Simulation summary

A defect pair of a Ca dopant on a Hf site and a F dopant on an O site in monoclinic hafnium dioxide (No. 14) (charge 0, spin 1/2, on the O site with 3 Hf at a mean 2.08 Å, about C1 symmetry, nucleus: Ca with 1 F at 2.23 Å and 6 O at 2.25 to 2.38 Å, part of the defect, 2.35 Å from the atom with the most spin) was studied in r2SCAN on HSE06 geometries (remark: this charge is never the stable one), where its atomic spin population (Voronoi partitioning) equals 0.014 electrons.
The reaction O-Mo(NtBu)2(NMe2)* + H2O → O-Mo(NtBu)(NHtBu)(NMe2)(OH)* (addition across a double bond; following O-H* + Mo(NtBu)2(NMe2)2 → O-Mo(NtBu)2(NMe2)* + HNMe2; the grafted Mo is bonded to one O of the surface) on α-cristobalite SiO2(101) with 4.9 single Si-OH groups per nm² (surface supercell of 1.63 nm²) was studied in transition-state theory on r2SCAN+rVV10 (remark: not checked against measurements), where its log10(k/s⁻¹) from the adsorbed state at 400 °C equals 9.6.
Within rev-vdW-DF2, MoBr4 on Al-precovered Mo(110) (14.3 Al/nm²) (A = 1.12 nm²) (remark: this method missed its lab check on clean surfaces; it may split as it lands) is found to have an adsorption energy ΔE_ads (exothermic negative) of -3.78 eV.
Within r2SCAN molecular dynamics, one impact of a neutral 35 eV Ar atom on clean amorphous Al2O3 surface (at normal incidence, aiming point 0.1 Å from the highest-lying atom (O), impact line 0.10 Å from top O and 1.49 Å from Al 0.5 Å deeper than the top, slab temperature 0 K, depths taken below the host's highest atom, negative above it) (remark: the total energy wasn't well conserved; one trajectory, not a mean; a learned potential made the glass) is found to have a potential energy gain after 363.8 fs of 10.66 eV.